Simulation summary

cubic BaSnO3, S dopant on an O site (S_O), x_S = 4.17% | DD-r2SCANH | computed maximum gap around the Fermi energy 2.837 eV | computed highest occupied to lowest unoccupied eigenvalue gap 2.837 eV; vs experiment: undoped BaSnO3 (cubic perovskite, Pm-3m): band gap = 2.99 eV (single crystal, 297 K, indirect, optical transmission)
Hf2Zr2S3Se5 (space group Pm), Ta dopant on a Zr site (Ta_Zr) (next to 1 S and 5 Se), 1 out of 4 | HSE06+D3(BJ) | computed maximum gap around the Fermi energy 0.566 eV | computed highest occupied to lowest unoccupied eigenvalue gap 0.000 eV